crystal	case	functional	remark	result
ring-opening step cyclo[C(CH₃)(NCH₃)N(CH₃)Si]* -> SiC(CH₃)(NCH₃)₂* on the Co(0001) surface	-	RPBE//rev-vdW-DF2	an earlier saddle may be higher; only an estimate, as no saddle converged	activation energy from the adsorbed reactant 0.92 eV
reaction Rh(C2H4)2(acac)* → Rh(C2H4)2* + acac* on Rh(211) precovered with 5.6 Al per nm²	1.78 nm² cell, acac: acetylacetonate	optB88-vdW//rev-vdW-DF2	the same calculation in rev-vdW-DF2 missed its lab check on clean surfaces' barriers; it may split as it lands	activation energy from the adsorbed reactant 0.17 eV
dissociation step *CCCHCHCHCO → *CHCHCHCC + *CO on the (100) facet of Ir	-	rev-vdW-DF2	this method missed its lab check	activation energy from the adsorbed reactant 0.41 eV
the reaction SiH3CH3* → CH3* + SiH3* on Si-terminated TaSi2(10-12) precovered with 7.9 CH3 per nm²	1.53 nm² cell	optB88-vdW//rev-vdW-DF2	the same calculation in rev-vdW-DF2 missed its lab check on clean surfaces' barriers; the surface itself rearranges; the layer rearranges into a lower form than its reference; an adsorbed state may be short-lived; the layer has a lower arrangement that the search missed; the barrier may be too high, as the path starts above the reactants' lowest state; counts from the reactant's rearranged layer; the top may be too high, as its layer is in a higher form than the reactant's; further bonds break past the saddle	activation energy from the adsorbed reactant 2.17 eV
the reaction SiBr3CH3* → SiBr2CH3* + Br* on Si-terminated HfSi(210) (axes b < c < a)	-	r2SCAN+rVV10//rev-vdW-DF2	the same calculation in rev-vdW-DF2 missed its lab check; the saddle is mainly another motion than the bond's breaking	activation energy from the adsorbed reactant 0.20 eV; TS energy vs. gas-phase reactant -0.71 eV
EtCp ligand loss, Al(CH₃CH(CH₂)CH₃)2(EtCp)* → Al(CH₃CH(CH₂)CH₃)2* + EtCp*, on the Al/Ru-terminated RuAl(110) surface	-	RPBE//rev-vdW-DF2	an adsorbate's ring lies on the surface, and has nearly left its metal	activation energy from the adsorbed reactant 0.06 eV
the reaction H2* → 2 H* on Ru(0001) precovered with 6.9 Cl per nm²	1.02 nm² cell	RPBE//rev-vdW-DF2	-	activation energy from the adsorbed reactant 0.43 eV; E_a of the reverse step, with the products adsorbed apart as the reference 0.65 eV
reaction SiI₂OH* → SiI₂* + OH* on Mo/Si-terminated tetragonal MoSi₂(110)	-	rev-vdW-DF2	this method missed its lab check	activation energy from the adsorbed reactant 1.05 eV
the reaction Rh(CH2CHCH2)(CO)2* → Rh(CH2CHCH)(CO)2* + H* on Si-terminated MnP-type RhSi(011) (axes b < a < c) precovered with 7.6 I per nm²	1.58 nm² cell	RPBE//rev-vdW-DF2	an adsorbed state may be short-lived; the layer rearranges into a higher form than its reference, and a lower one may exist; only an estimate, as no saddle converged; the reactant is unbound in this method, so this means little	activation energy from the adsorbed reactant 4.78 eV
the reaction Ni(iPr-dad)2* → Ni(CH3CH(CH3)NCHCHNC(CH3)CH3)(iPr-dad)* + H* on Ni(111)	iPr-dad: 1,4-diisopropyl-1,4-diazabutadiene	r2SCAN+rVV10//rev-vdW-DF2	the same calculation in rev-vdW-DF2 missed its lab check; its magnetic state may differ from rev-vdW-DF2's; the barrier may be far too high, as the path may not begin at the reactant's lowest pose	activation energy from the adsorbed reactant 0.53 eV; TS energy vs. gas-phase reactant -3.14 eV
AlHI* → AlI* + H*, Al/Cu-terminated θ-CuAl₂(101)	-	optB88-vdW//rev-vdW-DF2	the same calculation in rev-vdW-DF2 missed its lab check; the saddle has no imaginary mode on a rigid slab	activation energy from the adsorbed reactant 0.29 eV
HCOOH* → CHOH* + O* on Mo(321) precovered with 2.7 CH₂CHCH₂/nm²	1.11 nm² surface supercell	optB88-vdW//rev-vdW-DF2	the same calculation in rev-vdW-DF2 missed its lab check on clean surfaces' barriers	activation energy from the adsorbed reactant 0.16 eV; E_a of the reverse step, with the products adsorbed apart as the reference 1.19 eV; E_TS(covered) − E_TS(clean), both relative to the gas phase -0.14 eV
the reaction AlClI3* → AlClI2* + I* on Al-terminated NiAl(100)	-	RPBE//rev-vdW-DF2	an adsorbate has partly split	activation energy from the adsorbed reactant 0.01 eV
the reaction ScCp2Cl* → Sc(cyclo[CCHCHCHCH])CpCl* + H* on Al/Sc-terminated Al3Sc(111) precovered with 2.5 (Cp) per nm²	2.03 nm² cell	rev-vdW-DF2	this method missed its lab check on clean surfaces' barriers; an adsorbed state may be short-lived; the surface itself rearranges	activation energy from the adsorbed reactant 1.19 eV
reaction CH₃I* → CH₃* + I* on Si-terminated ZrSi₂(021) (axes c < a < b)	-	r2SCAN+rVV10//rev-vdW-DF2	the same calculation in rev-vdW-DF2 missed its lab check	activation energy from the adsorbed reactant 0.78 eV; TS energy vs. gas-phase reactant 0.03 eV
step HF* → F* + H* on the Si-terminated NbSi₂(10-12) surface with a F precoverage of 16.3 nm⁻²	1.53 nm² surface supercell	r2SCAN+rVV10//rev-vdW-DF2	the same calculation in rev-vdW-DF2 missed its lab check on clean surfaces' barriers; the surface itself rearranges; the layer has a lower arrangement that the search missed; the barrier may be too high, as the path starts above the reactants' lowest state; the layer rearranges into a higher form than its reference, and a lower one may exist; may include a further rebuilding of the surface	activation energy from the adsorbed reactant 1.28 eV